Task: estimate the r²SCAN+U result for rhombohedral CuScO2 (temperature: 300).
Answer: Γ_4ph/Γ_total of heat-carrying phonons at 300 K (r2SCAN+U, BTE) 17.1 % and mean free path at which the normalized cumulative κph reaches 0.5 at 300 K in r²SCAN+U BTE calculations 77.5 nm

Q: What does r²SCAN+U give for MgNiO2 (P4/mmm) (temperature: 300)?
A: The Γ_4ph/Γ_total of heat-carrying phonons at 300 K (r2SCAN+U, BTE) is 7.1 % and the mean free path at which the normalized cumulative κph reaches 0.5 at 300 K in r²SCAN+U BTE calculations is 288.3 nm.

Task: estimate the r²SCAN+U result for strontium vanadium oxide (SrV4O9) (#85) (temperature: 300).
Answer: Γ_4ph/Γ_total of heat-carrying phonons at 300 K (r2SCAN+U, BTE) 6.5 % and mean free path at which the normalized cumulative κph reaches 0.5 at 300 K in r²SCAN+U BTE calculations 55.0 nm

Task: estimate the r²SCAN+U result for magnesium nickel oxide (Mg3NiO4) (#221) (temperature: 300).
Answer: Γ_4ph/Γ_total of heat-carrying phonons at 300 K (r2SCAN+U, BTE) 6.0 % and mean free path at which the normalized cumulative κph reaches 0.5 at 300 K in r²SCAN+U BTE calculations 204.6 nm